Computed values

| Compound | Functional | Remark | Transition-state Mo–F bond length for the bond being broken [Å] | Q_ads^TS (Bader, net) [e] | ZPE(TS) − ZPE(reactant state) [eV] |
|---|---|---|---|---|---|
| MoO2F2(a) → MoO2F(a) + F(a) on the Mo(110) facet | rev-vdW-DF2 | the saddle has no imaginary mode on a rigid slab; it probably has a faster way to split | 2.96 | -2.09 | -0.03 |